According to r2SCAN+SOC, LiCuInAlTe4 [I-4] has a V/N of 30.1 Å3/atom.
At the r²SCAN level, CsBe$_4$P$_3$ [P4/mmm] (at p = 4 GPa) shows a calculated E$_g$ (direct) of 1.147 eV.